bare Si(111), with adatoms and rest atoms (2×2), surface Si atom (bonded to 3 Si, and to Hf of the adsorbate; 1.1 Å below the adsorbate-free surface's top heavy atom) beside reacted HfCl4 (split into Cl3Hf (on Si) and Cl (on Si)), coverage 0.65 per nm² by PBEsol ΔSCF on r²SCAN+rVV10 geometries (remark: its lab check passed, but had no case like this; the real surface's full reconstruction is left out; other products may be lower) -> Si 2p3/2 core-level binding energy (CLBE, from the surface's pre-adsorption vacuum level, aligned to one measured peak) 104.05 eV, Si 2p3/2 CLS relative to the substrate component -0.18 eV
am-SiO2 with a surface concentration of 4.1 Si-CH3 moieties per nm², surface Si atom (bonded to 3 O, and to O of the adsorbate; 1.5 Å below the adsorbate-free surface's top heavy atom) beside reacted O3 (split into CH3O (with CH3 from the slab, with no bond to the surface) and O2 (on C and Si)), coverage 0.69 per nm² by r²SCAN ΔSCF on r²SCAN+rVV10 geometries (remark: its lab check passed, but had no case like this; one small patch, and a learned potential made the glass; other products may be lower) -> Si 2p3/2 core-level binding energy (CLBE, from the surface's pre-adsorption vacuum level, aligned to one measured peak) 107.94 eV, Si 2p3/2 CLS relative to the substrate component -0.15 eV, Si 2p3/2 CLS in the initial-state approximation, relative to the substrate peak -0.22 eV, final-state component of the Si 2p3/2 CLS (referenced to the substrate line) 0.07 eV